r2SCAN with HSE06 band edges predicts that the point defect V<sub>W</sub> in Sc<sub>6</sub>WO<sub>12</sub> (R-3) has a unpaired electrons (charge +4) of 0.00, a unpaired electrons (charge +3) of 1, a unpaired electrons (charge +2) of 0.00, a unpaired electrons (charge -1) of 1, a unpaired electrons (charge -2) of 0.00 and a unpaired electrons (charge -6) of 0.00.
r2SCAN with HSE06 band edges predicts that the point defect Cl<sub>O</sub> in Tl<sub>2</sub>(IO<sub>3</sub>)<sub>3</sub> (P-1) (site 2i at 0.41 0.2 0.41) has a unpaired electrons (charge +1) of 0.00, a unpaired electrons (charge 0) of 1 and a unpaired electrons (charge -1) of 0.00.